According to r²SCAN, the (010) face of barium pernitride (BaN2) (space group C2/c, No. 15) (4.4 Å film) has a density of states within about 0.2 eV of the Fermi level of 0.561 states/eV per atom.

At the r²SCAN level, the LiPd2Sn(110) surface (space group Fm-3m, No. 225) (4.5 Å film) (remark: doubtful) shows a density of states within about 0.2 eV of the Fermi level of 0.410 states/eV per atom.